NbMoCo8Al2 [P3m1] by v2-sregTM => density of states within about 0.4 eV of the Fermi level 1.155 states/eV per atom, spin polarisation near the Fermi level -35.06 %, largest spin moment on one atom 1.611 μB
Mg2HfGa5 [I4/mmm], (100) surface, 8.0 Å film by r2SCAN => work function 4.1 eV
hexagonal Hf2GaN [P63/mmc], neutral oxygen interstitial (O_i), 32-atom cell, from the pure elements by r2SCAN (remark: doubtful) => formation energy -3.1 eV
rhombohedral LaAg2Zn [R-3m] by HSEsol+SOC => calculated band gap 0.0 eV
triclinic Ga6AlSb7 [P1], gallium-site cadmium (Cd_Ga) (site 5 of 6), 1 in 12 by PBEsol => lattice constant a 4.339 Å, lattice constant b 9.727 Å, lattice constant c 10.61 Å, mean distance from the doped site to its 4 nearest neighbours 2.740 Å, change in volume per atom 0.924 %
AgCu7 [P4/mmm] by r2SCAN => formation energy 0.1 eV per atom
monoclinic Au5Zn2Al2(010) surface [C2/m], 6.5 Å film by r2SCAN => density of states within about 0.2 eV of the Fermi level 0.318 states/eV per atom
Sc3SiTe2 [C2/m] by SG4 => calculated band gap 0.0 eV
monoclinic hafnia [P21/c], oxygen-site bromine (Br_O) (3-fold site), 1 in 16 by r2SCAN => net spin moment of the cell 1 μB, largest spin moment on one atom 0.189 μB
tetragonal Ba2La4As3N2(101) surface [I4/mmm], 14.3 Å film by r2SCAN => work function 1.6 eV
tetragonal Be12Pd [I4/mmm], palladium-site silver (Ag_Pd), 1 in 4 by MACE-MPA-0 (machine-learned potential) => substitution energy 2.1 eV
monoclinic ScNaNb2O7 [C2] by PET-OMat-S (machine-learned potential) => shear modulus (Hill average) 30.70 GPa, Young's modulus (Hill average) 82.88 GPa, highest zone-centre vibration of the computed cell 851.7 cm⁻¹, Poisson's ratio (Hill average) 0.350, longitudinal speed of sound in a polycrystal 6.042 km/s, transverse speed of sound in a polycrystal 2.905 km/s
orthorhombic ordered In4GeSb2Se0.5S0.5 [Amm2] by PBEsol => formation energy -0.1 eV per atom
monoclinic ordered Ca2Al1.5Ga0.5O5 [Cm] by PBEsol => formation energy -3.0 eV per atom
tetragonal Mn2GeSe4(101) surface [I-42m], 5.1 Å film by MGGAC (remark: not the ground state) => ionization energy 6.0 eV
monoclinic In2AlAs2Sb(010) surface [Cm], 10.8 Å film by HSE06 => calculated smallest direct gap 1.565 eV